Within r2SCAN, the interface between crystalline V<sub>3</sub>YN<sub>4</sub> and a-HfO<sub>2</sub> (remark: a learned potential made the glass) is found to have a vacuum WF of the gate electrode with the dielectric removed of 2.832 eV and a W<sub>sep</sub> (unrelaxed) of 2.417 J m-2. the interface between largely disordered Be<sub>3</sub>Hf and a-ZrO<sub>2</sub>, with 7 interfacial O atoms per nm² was studied in r2SCAN (remark: a learned potential made the glass), where its vacuum WF of the gate electrode with the dielectric removed equals 4.030 eV. the interface between crystalline OsTa and a-Al<sub>2</sub>O<sub>3</sub>, with 2 interfacial O atoms per nm² was studied in r2SCAN (remark: a learned potential made the glass), where its vacuum WF of the gate electrode with the dielectric removed equals 4.746 eV and its W<sub>sep</sub> (unrelaxed) equals 3.054 J m-2. the interface between crystalline Nb<sub>3</sub>Ti and a-Al<sub>2</sub>O<sub>3</sub>, with 4.5 interfacial O atoms per nm² was studied in r2SCAN (remark: a learned potential made the glass), where its vacuum WF of the gate electrode with the dielectric removed equals 4.512 eV and its W<sub>sep</sub> (unrelaxed) equals 2.474 J m-2. the interface between CoNi and a-HfSiO<sub>4</sub> was studied in r2SCAN (remark: a learned potential made the glass), where its vacuum WF of the gate electrode with the dielectric removed equals 4.366 eV and its W<sub>sep</sub> (unrelaxed) equals 1.048 J m-2. Within r2SCAN, the interface between Ti<sub>3</sub>Zr and a-ZrO<sub>2</sub> (remark: a learned potential made the glass) is found to have a vacuum WF of the gate electrode with the dielectric removed of 3.547 eV and a W<sub>sep</sub> (unrelaxed) of 4.799 J m-2. the interface between crystalline ScZr and a-HfO<sub>2</sub> was studied in r2SCAN (remark: a learned potential made the glass), where its vacuum WF of the gate electrode with the dielectric removed equals 3.669 eV and its W<sub>sep</sub> (unrelaxed) equals 3.987 J m-2. the interface between Hf<sub>3</sub>Ti and a-HfSiO<sub>4</sub> was studied in r2SCAN (remark: a learned potential made the glass), where its vacuum WF of the gate electrode with the dielectric removed equals 3.452 eV and its W<sub>sep</sub> (unrelaxed) equals 3.311 J m-2. crystalline Ta3HfC4 on amorphous Al2O3 with 2 O/nm² between them was studied in r2SCAN (remark: a learned potential made the glass), where its vacuum WF of the gate electrode with the dielectric removed equals 5.332 eV and its W<sub>sep</sub> (unrelaxed) equals 3.183 J m-2. the interface between Zr<sub>3</sub>Co and a-ZrO<sub>2</sub> was studied in r2SCAN (remark: a learned potential made the glass), where its vacuum WF of the gate electrode with the dielectric removed equals 3.464 eV and its W<sub>sep</sub> (unrelaxed) equals 3.902 J m-2. Zr3W on amorphous HfO2 was studied in r2SCAN (remark: a learned potential made the glass), where its vacuum WF of the gate electrode with the dielectric removed equals 3.389 eV and its W<sub>sep</sub> (unrelaxed) equals 3.608 J m-2. Within r2SCAN, largely disordered Ta3Be on amorphous HfO2 with 2 O/nm² between them (remark: a learned potential made the glass) is found to have a vacuum WF of the gate electrode with the dielectric removed of 4.290 eV and a W<sub>sep</sub> (unrelaxed) of 3.371 J m-2. the interface between Pd<sub>3</sub>Tl and a-HfO<sub>2</sub> was studied in r2SCAN (remark: a learned potential made the glass), where its vacuum WF of the gate electrode with the dielectric removed equals 4.352 eV and its W<sub>sep</sub> (unrelaxed) equals 0.716 J m-2. the interface between Pt<sub>3</sub>Mo and a-Al<sub>2</sub>O<sub>3</sub> was studied in r2SCAN (remark: a learned potential made the glass), where its vacuum WF of the gate electrode with the dielectric removed equals 4.885 eV and its W<sub>sep</sub> (unrelaxed) equals 1.572 J m-2. Within r2SCAN, the interface between crystalline Hf<sub>3</sub>TiC<sub>4</sub> and a-Al<sub>2</sub>O<sub>3</sub>, with 2 interfacial O atoms per nm² (remark: a learned potential made the glass) is found to have a vacuum WF of the gate electrode with the dielectric removed of 4.655 eV and a W<sub>sep</sub> (unrelaxed) of 3.687 J m-2. the interface between crystalline Zr<sub>3</sub>Lu and a-ZrO<sub>2</sub>, with 4.5 interfacial O atoms per nm² was studied in r2SCAN (remark: a learned potential made the glass), where its vacuum WF of the gate electrode with the dielectric removed equals 3.400 eV and its W<sub>sep</sub> (unrelaxed) equals 3.787 J m-2. Within r2SCAN, the interface between crystalline LuZr and a-ZrO<sub>2</sub>, with 2 interfacial O atoms per nm² (remark: a learned potential made the glass) is found to have a vacuum WF of the gate electrode with the dielectric removed of 3.436 eV and a W<sub>sep</sub> (unrelaxed) of 4.671 J m-2. Within r2SCAN, the interface between BaNb and a-Al<sub>2</sub>O<sub>3</sub> (remark: a learned potential made the glass) is found to have a vacuum WF of the gate electrode with the dielectric removed of 2.282 eV and a W<sub>sep</sub> (unrelaxed) of 2.197 J m-2. Within r2SCAN, the interface between crystalline Re and a-HfO<sub>2</sub>, with 2 interfacial O atoms per nm² (remark: a learned potential made the glass) is found to have a vacuum WF of the gate electrode with the dielectric removed of 5.151 eV and a W<sub>sep</sub> (unrelaxed) of 1.901 J m-2. Within r2SCAN, the interface between crystalline Ir and a-Al<sub>2</sub>O<sub>3</sub> (remark: a learned potential made the glass) is found to have a vacuum WF of the gate electrode with the dielectric removed of 5.530 eV and a W<sub>sep</sub> (unrelaxed) of 1.315 J m-2. Within r2SCAN, the interface between largely disordered MgSr and a-Al<sub>2</sub>O<sub>3</sub>, with 7 interfacial O atoms per nm² (remark: a learned potential made the glass) is found to have a vacuum WF of the gate electrode with the dielectric removed of 3.070 eV. the interface between crystalline NiRu and a-ZrO<sub>2</sub> was studied in r2SCAN (remark: a learned potential made the glass), where its vacuum WF of the gate electrode with the dielectric removed equals 4.991 eV and its W<sub>sep</sub> (unrelaxed) equals 1.397 J m-2. Al3La on amorphous HfO2 was studied in r2SCAN (remark: a learned potential made the glass), where its vacuum WF of the gate electrode with the dielectric removed equals 2.790 eV and its W<sub>sep</sub> (unrelaxed) equals 2.305 J m-2. the interface between crystalline Nb<sub>3</sub>V and a-ZrO<sub>2</sub>, with 7 interfacial O atoms per nm² was studied in r2SCAN (remark: a learned potential made the glass), where its vacuum WF of the gate electrode with the dielectric removed equals 4.866 eV and its W<sub>sep</sub> (unrelaxed) equals 2.910 J m-2. the interface between crystalline HfTiC<sub>2</sub> and a-HfO<sub>2</sub>, with 7 interfacial O atoms per nm² was studied in r2SCAN (remark: a learned potential made the glass), where its vacuum WF of the gate electrode with the dielectric removed equals 5.165 eV. the interface between Au<sub>3</sub>Pt and a-ZrO<sub>2</sub> was studied in r2SCAN (remark: a learned potential made the glass), where its vacuum WF of the gate electrode with the dielectric removed equals 5.371 eV and its W<sub>sep</sub> (unrelaxed) equals 0.896 J m-2. Within r2SCAN, Ir3Zn on amorphous ZrO2 (remark: a learned potential made the glass) is found to have a vacuum WF of the gate electrode with the dielectric removed of 4.503 eV and a W<sub>sep</sub> (unrelaxed) of 1.729 J m-2. Within r2SCAN, Ir3Hf on amorphous HfSiO4 (remark: a learned potential made the glass) is found to have a vacuum WF of the gate electrode with the dielectric removed of 3.856 eV and a W<sub>sep</sub> (unrelaxed) of 2.111 J m-2. Within r2SCAN, the interface between Ni<sub>3</sub>Pt and a-HfSiO<sub>4</sub> (remark: a learned potential made the glass) is found to have a vacuum WF of the gate electrode with the dielectric removed of 4.608 eV and a W<sub>sep</sub> (unrelaxed) of 1.048 J m-2. Within r2SCAN, the interface between AgTi and a-ZrO<sub>2</sub> (remark: a learned potential made the glass) is found to have a vacuum WF of the gate electrode with the dielectric removed of 3.676 eV and a W<sub>sep</sub> (unrelaxed) of 2.618 J m-2. Within r2SCAN, the interface between crystalline Ti<sub>3</sub>Nb and a-ZrO<sub>2</sub>, with 4.5 interfacial O atoms per nm² (remark: a learned potential made the glass) is found to have a vacuum WF of the gate electrode with the dielectric removed of 4.241 eV and a W<sub>sep</sub> (unrelaxed) of 4.583 J m-2. Within r2SCAN, the interface between Mn<sub>3</sub>Si and a-Al<sub>2</sub>O<sub>3</sub> (remark: a learned potential made the glass) is found to have a vacuum WF of the gate electrode with the dielectric removed of 4.407 eV and a W<sub>sep</sub> (unrelaxed) of 1.133 J m-2.